Computed values

| crystal | system | theory | remark | result |
|---|---|---|---|---|
| F-modified a-HfO2 (O → 2 F, 5.0 per nm²), initially bare | recoil ejection of HfF5 from the surface, collective kick of the HfF5 unit (shared ligands in) along the surface normal, outward, 1 Hf–F and 4 F–Hf bonds to the surface, Hf at −1.87 Å relative to the highest atom, 1.19 nm² cell, 0 K | RPBE on r2SCAN geometries | not checked against measurements; a learned potential made the glass | frozen-atom removal energy (to take neutral HfF5 far away with every atom frozen) 10.28 eV |
| reconstructed OH-terminated amorphous InGaZnO4 after addition of HCl at 1.7 per nm² | recoil ejection of GaCl from the surface, whole GaCl group kicked along the outward surface normal, 3 Ga–O bonds to the surface, group's Ga atom 1.71 Å below the topmost atom, 1.16 nm² cell, 0 K | r2SCAN+rVV10 on r2SCAN geometries | not checked against measurements; a learned potential made the glass | frozen-atom removal energy (to take neutral GaCl far away with every atom frozen) 8.85 eV |
| Si(111), with one H on each top Si atom, then modified (added H: 6.9 per nm²) | recoil ejection of H from the surface, kick along the outward normal to the H atom, which has 1 H-Si bond to the surface and is outermost, 1.15 nm² cell at 0 K | RPBE on r2SCAN geometries | the same calculation in r2SCAN missed its lab check on differences between elements' cohesive energies | frozen-atom removal energy (to take neutral H far away with every atom frozen) 3.69 eV |